First-principles data

According to OFR2, ZrMgSi [P-6m2] (on the lattice of ZrZnSi) has a mean density of states in a window of roughly ±0.2 eV centred on EF of 0.166 states/eV per atom and a Fermi-surface average of vF of 4.184 10⁵ m/s.
According to r2SCAN, RbKAuAs [P21/m] (-1.5% biaxial strain in the (010) plane) has a computed lowest direct bandgap of 1.200 eV.